Computed values

compound  space group  case  theory  remark  result
Ti3Cu  P4/mmm  (110) surface, 8.1 Å film  r²SCAN  -  γ$_{surf}$ 1.97 J m⁻²
Al  I4/mmm  -  r2SCAN+SOC  doubtful  D(E) averaged from about 0.4 eV below to about 0.4 eV above E$_{F}$ 0.345 states/eV per atom
tetragonal Zn$_{4}$AgSr$_{5}$  P4/mmm  -  optPBE-vdW  doubtful: it includes the strain energy of another functional's geometry  formation enthalpy -0.28 eV per atom
NbMo2RuN4  P3m1  neutral Ru vacancy, 32-atom cell  SG4  -  D(E) averaged from about 0.4 eV below to about 0.4 eV above E$_{F}$ 0.404 states/eV per atom